[r2SCAN meta-GGA] CrFe2Rh (I4/mmm) (remark: doubtful): C12 = 148.9 GPa, C13 = 127.7 GPa, C33 = 237.7 GPa, C44 = 107.4 GPa, maximum spin magnetic moment on a single atom = 3.255 Bohr magnetons, polycrystalline Poisson's ratio ν (Hill average) = 0.301